Calculated properties

Within r²SCAN, an O atom (bonded to 1 Ga and 3 Zn; 2.31 Å from the defect) at an O vacancy (charge +2; the missing O was bonded to 2 Ga and 1 Zn; nearest metals Ga at 2.1 Å, Zn at 2.1 Å, Ga at 2.5 Å, Zn at 2.8 Å and Ga at 3.1 Å) in amorphous Ga-Zn oxide (Ga:Zn = 2:1) (remark: not checked against measurements; a learned potential made the glass; includes a lasting rearrangement of the glass; without the cell's charged background, about 0.2 eV higher per unit of positive charge; with the core hole its sign may differ) is found to have an initial-state ΔBE(O 1s) vs. the O mean in the defect-free film of 0.52 eV and a defect-induced initial-state shift in the O 1s binding energy of the same atom of 0.45 eV.

B on C's site next to B on Si's site in 4H-SiC (P63mc) (4H polytype, charge 0, on the C site with 4 Si at 1.89 Å and the Si site with 4 C at 1.89 to 1.90 Å, atom: C with 1 B at 1.64 Å and 3 Si at 1.92 to 1.93 Å, 1.6 Å from the defect) was studied in r2SCAN ΔSCF (remark: such values missed their lab check), where its carbon 1s core-electron binding energy minus its value at the same site in the defect-free lattice equals 0.28 eV, its C 1s core-level binding energy shift relative to the average over C sites in the perfect crystal equals 0.30 eV, its initial-state component of the carbon 1s XPS chemical shift, referenced to the same crystallographic site in the defect-free host equals 0.40 eV and its final-state contribution to the C 1s core-level shift relative to the same site in the perfect crystal equals -0.12 eV.

The removal of one surface atom as SnBr4(g) on Br-substituted rutile SnO₂(110) (initially bare, 3.1 O/nm² replaced, 2 Br per O) (surface area of 1.29 nm² per cell) was studied in r2SCAN+rVV10 (remark: not checked against measurements; an upper bound; sensitive to the slab's thickness), where its lowest-energy removal cost among the sites examined, any ligands taken off the surface equals 4.49 eV.

Within ωB97M-V//ωB97X-D3(BJ), gaseous La(NEtMe)2(OH) (name: bis(ethylmethylamido)(hydroxo)lanthanum) is found to have an energy change on structural relaxation of the cation after vertical ionization of -0.71 eV and a ΔE for anion relaxation from the neutral equilibrium structure of -0.06 eV.

An In atom (bonded to 5 O at 2.06 to 2.20 Å) in amorphous indium-zinc oxide (5:1 In:Zn) (pristine, quenched model 7) was studied in HSE06 on r2SCAN geometries (remark: such values missed their lab check, which had only other elements; a learned potential made the glass; the sign means little, as η is near 1), where its quadrupole coupling constant C_Q of ¹¹⁵In equals -74 MHz.

The band of the bend of OH bonded to two Zr (the higher in wavenumber of 2 such; 3 modes per cell) at the reacting site after the step O-H* + SiMe3(NMe2) → O-SiMe3* + HNMe2 on hydroxylated monoclinic ZrO₂(001) slab carrying 7.5 bridging OH groups per square nanometer (in-plane cell area of 1.1 nm²) was studied in rev-vdW-DF2 (remark: such values missed their lab check in r2SCAN+rVV10; the product may have lower forms), where its harmonic vibrational frequency (intensity-weighted average) equals 1077 cm⁻¹.

Within RPBE + harmonic transition-state theory on rescaled rev-vdW-DF2 geometries and vibrations, diffusion of subsurface N toward the Al/Ni-terminated NiAl(110) surface (θ_N = 10.0 nm⁻² (7 atoms/cell), least-bound atom, IS: lowest minimum at depth 2.15–4.3 Å, FS: lowest subsurface minimum at depth ≤ 2.15 Å, rest of the adlayer still adsorbed) (remark: not checked against measurements; the layer reconstructs the surface, and other reconstructions may be lower) is found to have a decimal logarithm of the rate constant k in reciprocal seconds at 200 °C of 12.4, a decimal logarithm of the rate constant k in reciprocal seconds at 300 °C of 12.5 and a decimal logarithm of the rate constant k in reciprocal seconds at 400 °C of 12.6.

The band of the antisymmetric Hf-O stretch of OH bonded to two Hf (mixed with the antisymmetric Hf-O stretch of O bonded to two Hf and Mo; 2 modes per cell) at the reacting site before the step O-H* + O-MoO2Cl* → (O)2MoO2* + HCl (earlier: MoO2Cl2 binds at O-H and loses Cl as HCl) on hydroxylated monoclinic HfO₂(001) slab carrying 7.6 bridging OH groups per square nanometer (in-plane cell area of 1.1 nm²) was studied in r2SCAN+rVV10 (remark: such values missed their lab check in r2SCAN+rVV10; less sure, as it couples to atoms that were held), where its harmonic vibrational frequency (intensity-weighted average) equals 535 cm⁻¹ and its harmonic band position after H → D exchange equals 519 cm⁻¹.

the decomposition of surface-bound CH₃CH₂I to surface-bound CH₃CHI and H on Ru(0001) with 9.8 coadsorbed O atoms per nm² (in-plane cell area 1.02 nm²) was studied in r2SCAN+rVV10//rev-vdW-DF2 (remark: the same calculation in rev-vdW-DF2 missed its lab check on clean surfaces' barriers; the layer rearranges into a higher form than its reference, and a lower one may exist; the clean surface's value is doubtful), where its transition-state energy relative to that on the clean surface, both referenced to the gas phase equals 1.38 eV.

An O atom (bonded to 4 Zn at 1.95 to 2.01 Å) in amorphous In-Zn oxide (In:Zn = 1:5) (defect-free, quenched sample 4) was studied in r²SCAN (remark: such values missed their lab check; a learned potential made the glass), where its ¹⁷O quadrupolar coupling constant C_Q equals -1.23 MHz and its η_Q equals 0.29.

the reaction MoH* + H* → Mo* + H2* on Mo/Si-terminated tetragonal MoSi2(110) was studied in RPBE//rev-vdW-DF2, where its activation energy relative to the separately adsorbed reactants equals 0.34 eV.

Ca-Nb co-doped wurtzite GaN with 8.33% Ca and 4.17% Nb on the cation sites (stress-free, Ga₄₂Ca₄Nb₂N₄₈ SQS supercell, one configuration, monodomain) was studied in r²SCAN (remark: not checked against measurements), where its piezoelectric stress coefficient e33 equals 0.94 C m⁻², its piezoelectric stress coefficient e31 equals -0.40 C m⁻², its piezoelectric stress coefficient e15 equals -0.27 C m⁻² and its e31,f piezoelectric coefficient of a substrate-clamped film equals -0.72 C m⁻².